DFT results

Q: What does DFT-r2SCAN give for AgInGaBi (No. 216)?
A: The partial DOS of Bi 6p states at E_F per eV and Bi atom is 0.15.

Task: estimate the r²SCAN+rVV10 result for VS2 (No. 166).
Answer: partial DOS of V 3d states at E_F per eV and V atom 0.38 and partial DOS of S 3p states at E_F per eV and S atom 0.039

Q: What does r²SCAN+rVV10 give for Y5Al2Sb2 (No. 64)?
A: The partial DOS of Y 4d states at E_F per eV and Y atom is 0.64, the partial DOS of Al 3p states at E_F per eV and Al atom is 0.11, the partial DOS of Sb 5s states at E_F per eV and Sb atom is 0.005 and the partial DOS of Sb 5p states at E_F per eV and Sb atom is 0.033.

Task: estimate the DFT-r2SCAN result for TlAg2CaF8 (No. 10).
Answer: partial DOS of Tl 6s states at E_F per eV and Tl atom 0.006, partial DOS of Tl 6p states at E_F per eV and Tl atom 0.008, partial DOS of Ag 4d states at E_F per eV and Ag atom 1.25, partial DOS of Ca 3d states at E_F per eV and Ca atom 0.009 and partial DOS of F 2p states at E_F per eV and F atom 0.13